compound	system	functional	remark	result
gas-phase reaction Te(NEt2)2 + NH3 → Te(NH2)(NEt2) + HNEt2	-	ωB97M-V//PBE0-D3(BJ)	not checked against measurements; the barrier from the reactants' complex may be much higher	activation enthalpy at 298 K (one step, from separated reactants) 76.9 kJ/mol; Gibbs energy of activation at 298 K and 1 bar (one step, from separated reactants) 123 kJ/mol; Gibbs energy of activation at 500 K and 1 bar (one step, from separated reactants) 155 kJ/mol; Gibbs energy of activation at 700 K and 1 bar (one step, from separated reactants) 186 kJ/mol
gas-phase reaction GaH2Et → GaH3 + C2H4	-	CCSD(T)//PBE0-D3(BJ)	the same calculation in ωB97M-V missed its lab check	activation enthalpy at 298 K (one step) 134.9 kJ/mol
Al(CH3)2Cl + Si2H6 → AlH(CH3)Cl + CH3SiH2SiH3 (gas-phase ligand exchange)	-	r2SCAN-D4//ωB97X-D3(BJ)	not checked against measurements	activation enthalpy at 298 K (from separated reactants, singlet path) 82.4 kJ/mol
gas-phase reaction AlI3 + HF → AlFI2 + HI	-	r2SCAN-D4//PBE0-D3(BJ)	not checked against measurements; the saddle lies below the separated products; the reactants first form a complex; the barrier from the reactants' complex may be much higher	activation enthalpy at 298 K (one step, from separated reactants) -45.3 kJ/mol
gas-phase reaction InEt2(hmds) + H2O → InEt(hmds)(OH) + C2H6	hmds: bis(trimethylsilyl)amido	r2SCAN-D4//PBE0-D3(BJ)	not checked against measurements; the barrier from the reactants' complex may be much higher	activation enthalpy at 298 K (one step, from separated reactants) 35.1 kJ/mol
gas-phase reaction Ta(NtBu)(NEtMe)3 + HF → Ta(NtBu)F(NEtMe)2 + HNEtMe	-	PBE0-D3(BJ)	not checked against measurements; the reactants first form a complex; the barrier from the reactants' complex may be much higher	activation enthalpy at 298 K (one step, from separated reactants) -35.8 kJ/mol; activation entropy at 298 K and 1 bar (one step, from separated reactants) -158 J/(mol K)
gas-phase reaction V(NtBu)(OiPr)3 → V(NtBu)(OH)(OiPr)2 + propene	-	ωB97M-V//PBE0-D3(BJ)	not checked against measurements	activation enthalpy at 298 K (one step) 255.3 kJ/mol; Gibbs energy of activation at 298 K and 1 bar (one step) 250 kJ/mol; Gibbs energy of activation at 500 K and 1 bar (one step) 247 kJ/mol; Gibbs energy of activation at 700 K and 1 bar (one step) 243 kJ/mol
gas-phase reaction Al(CH3CH(CH2)CH3)2(MeCp) → Al(CH3CH(CH2)CH3)(MeCp)(CH3) + CH3CHCH2	-	CCSD(T)//PBE0-D3(BJ)	the same calculation in ωB97M-V missed its lab check on main-group barriers; a bond opens before this saddle, over an unknown barrier	activation enthalpy at 298 K (one step) 177.4 kJ/mol
AlCl3 + SiH2Cl2 → Al(SiHCl2)Cl2 + HCl (silylation, gas phase)	-	CCSD(T)//ωB97X-D3(BJ)	not checked against measurements	activation enthalpy at 298 K (from separated reactants, singlet path) 176.6 kJ/mol
the gas-phase reaction BH2OH → BHO + H2	-	r2SCAN-D4//PBE0-D3(BJ)	the same calculation in ωB97M-V missed its lab check on main-group barriers	activation enthalpy at 298 K (one step) 216.0 kJ/mol
gas-phase reaction Hf(N(CH3)2)3Cp + SiH3OH → Hf(N(CH3)2)3(OSiH3) + CpH	second reactant: a molecular model of a lone silanol, in its smallest model; surface modeled: silica	PW6B95-D3(BJ)//ωB97X-D3(BJ)	not checked against measurements	activation enthalpy at 298 K (from separated reactants, singlet path) 49.4 kJ/mol
gas-phase reaction GeH3I → GeH2 + HI	-	ωB97M-V//PBE0-D3(BJ)	not checked against measurements; the saddle lies below the separated products	activation enthalpy at 298 K (one step) 199.9 kJ/mol; Gibbs energy of activation at 298 K and 1 bar (one step) 191 kJ/mol; Gibbs energy of activation at 500 K and 1 bar (one step) 186 kJ/mol; Gibbs energy of activation at 700 K and 1 bar (one step) 180 kJ/mol